the gas-phase dissociation SbOCl3 → SbCl3 + O; B2GP-PLYP-D3(BJ)//ωB97X-D3(BJ) (remark: not checked against measurements); D_0 2.28 eV